Calculated properties

monoclinic Cs3Co2O5 (Pm, No. 6) by r2SCAN+U -> ρ 4.80 g cm⁻³